Computed values

Within DD-r2SCAN, Ni(Zr) in monoclinic ZrO2 (P21/c, No. 14) (spin-polarized, total moment 1 μB at charge state -1 and 2 μB at charge state -2) is found to have a mass-weighted displacement ΔQ between the charge states (-1/-2) of 2.11 amu^½ Å and a largest displacement of an atom between the charge states (-1/-2) of 0.22 Å.

Within B3LYP-D4/C-PCM, the second transition state in the aqueous cleavage of the Y-O bond of Y(OH)F(H2O)-OY(OH)2(H2O) (a cluster model of Y2O3) by HF2⁻ (3 further explicit waters, etchant at 1 mol/L, a path on which the metal first binds the new group; at this point: Y-F forms) is found to have an angle between the forming bond and the bond to the leaving group of 71 degrees.

Within rev-vdW-DF2//PBE0-D3(BJ), the gas-phase reaction HfI3 → HfI2 + I (remark: not checked against measurements) is found to have a reaction enthalpy at 298 K of 352.6 kJ/mol.

Within HSE06 on r2SCAN geometries, an O atom (bonded to 1 In and 3 Zn; 2.97 Å from the defect) at an O vacancy with one H 4.1 Å away (charge -1; as H on metal; the missing O was bonded to 1 In and 3 Zn; the metals nearest to the vacant site are In at 1.4 Å, Zn at 1.8 Å, Zn at 2.1 Å, Zn at 2.7 Å and Zn at 3.3 Å) in amorphous In-Zn-O with In:Zn = 1:3 (remark: such values missed their lab check; a learned potential made the glass; it may ionize in a larger cell; metals trap two of the electrons, and in HSE06 such forms are almost never as stable as charge +1) is found to have a quadrupole coupling C_Q of ¹⁷O of 2.81 MHz.

The reaction Si-O-H* + SiCl4 → Si-O-SiCl3* + HCl (next cycle's ligand exchange; following O-H* + SiCl4 → O-SiCl3* + HCl and then O-SiCl3* + H2O → O-SiCl2(OH)* + HCl and then O-SiCl2(OH)* + H2O → O-SiCl(OH)2* + HCl and then O-SiCl(OH)2* + H2O → O-Si(OH)3* + HCl; the grafted Si is bonded to one O of the surface) on low-cristobalite SiO2(101) carrying 4.9 single (Q³) SiOH groups per 100 Å² (computational cell spanning 1.63 nm^2) was studied in transition-state theory on HSE06-D3(BJ)//r2SCAN+rVV10 with a CCSD(T) cluster correction (remark: r2SCAN+rVV10 missed its lab check on barriers; a higher saddle may lie on the way), where its log10 of the rate constant of crossing the barrier in s⁻¹ (from the adsorbed state, 300 °C) equals 3.5 and its log10 of the rate constant of crossing the barrier in s⁻¹ (from the adsorbed state, 400 °C) equals 4.7.

Within LDA on r2SCAN+rVV10 geometries, a polar o-phase (Pca21) HfO2 (110) film with 8 layers of metal ions and vacuum on both sides (polar direction c, strained +3% along both in-plane directions, no surface passivation) (remark: not checked against measurements; it may have no barrier to the lower form; only metastable) is found to have a surface energy (mean of both faces, relative to the equally strained crystal) of 1.71 J/m², an energy relative to the bulk monoclinic (P21/c) phase without strain of 685.5 meV per cation and a magnitude of the difference between its faces' vacuum levels of 0.00 eV.

Within RPBE on rescaled PBEsol geometries, the [1-10] step on the (110) surface of Ir (Fm-3m, No. 225) (vicinal model: unreconstructed (3 3 -1), single-height steps, terrace width = 5.8 Å) (remark: the same calculation in r2SCAN+rVV10 missed its lab check; not converged with the slab's thickness or the k-mesh; the unreconstructed terrace may be unstable against steps) is found to have a step formation energy per period of -103 meV and a step formation energy per length of -37.4 meV/Å.

Platinum atoms randomly occupying titanium lattice sites in TiSi2 (Fddd, No. 70) (2.9 defects per 100 lattice sites, i.e. 9% of the Ti sublattice) was studied in PBEsol, where its density equals 4.69 g/cm³ and its volume change from the perfect crystal with as many sites (uncertain by 0.5 points or more) equals 0.0 %.

a shorted capacitor of polar (Pca21) Hf0.5Zr0.5O2 (001) between W(110) electrodes (8 cation planes thick, ordered alloy, bcc W strained to fit the film, single domain, polarization counted from cubic fluorite, with Sn in place of all the outermost cations at its top interface, polarized toward the top interface) was studied in RPBE on r2SCAN+rVV10 geometries (remark: not checked against measurements; an interface reacted), where its out-of-plane electric field in the film (negative if it opposes the polarization) equals 3.5 MV/cm.

Within r2SCAN ΔSCF on r2SCAN+rVV10 geometries, a B atom (in BF2; bonded to 2 F, and to N of the surface) of reacted BF3 (split into BF2 (on N and Si) and F (on Si)) on pristine β-Si3N4(0001) (coverage 0.67 × 10¹⁴ cm⁻²) (remark: its lab check passed, but had no case like this; the surface is metastable, as it has a lower form; other products may be lower; less sure, as electrons probably drifted into a level that the hole pulls down) is found to have a core-level B 1s binding energy (from the vacuum level of the adsorbate-free surface, calibrated to one measured line) of 200.11 eV.

The N_i–S_Ru defect pair in Ru (P63/mmc, No. 194) (96-site supercell, pair distance 3.66 Å, no shared host neighbors, N coordinated to 6 Ru) was studied in r2SCAN (remark: not checked against measurements; the interaction reaches far, so further shells and periodic images may matter), where its binding energy (positive if they attract) equals 0.275 eV.

The Vac(Ge)-C(Ge) associate in Ge (at the measured lattice, charge -3, C3v symmetry, local vibrational mode: the only one, 2-fold degenerate) was studied in RPBE, where its harmonic wavenumber (64-site cell, one k-point) equals 633 cm-1.

Within rev-vdW-DF2, the band of the Al-O stretch of O bonded to Al and Hf (one mode per cell) at the reacting site after the step HfCl3* → HfCl2* + Cl* (earlier: HfCl4 dissociates at its bond to Cl) on bare α-Al2O3(0001) (1.4 nm² cell) (remark: such values missed their lab check in r2SCAN+rVV10; other bonds also changed, which the equation doesn't show; the product may have lower forms; less sure, as it couples to atoms that were held) is found to have a harmonic wavenumber of 792 cm-1.

atomic H adsorbed on Si-terminated TaSi2(10-12) precovered with 5.9 Si per nm² (1.53 nm² cell) was studied in RPBE//rev-vdW-DF2 (remark: the same calculation in rev-vdW-DF2 missed its lab check on clean surfaces; the search may have missed a lower arrangement of the layer), where its formation energy (against H2(g)) equals -0.25 eV and its change in adsorption energy from the clean surface (positive if weaker) equals -0.03 eV.

The Mn(Ga)-Ca(Ga) associate in GaN (charge -1, spin 2, about Cs symmetry, nucleus: Ga with 4 N at 1.92 to 1.96 Å, 3.21 Å from the atom with the most spin, mean of 2 alike) was studied in HSE06 (remark: the isotropic part lacks core polarization), where its principal ⁶⁹Ga hyperfine value (smallest in size) equals 12.9 MHz, its principal ⁶⁹Ga hyperfine value (middle in size) equals 13.8 MHz and its principal ⁶⁹Ga hyperfine value (largest in size) equals 16.3 MHz.

Au(Y) in Al3YN4 (Cm, No. 8) (alloy with an ordered atomic arrangement) was studied in DD-RSH-CAM, where its highest stable charge equals 2 e and its lowest stable charge equals -2 e.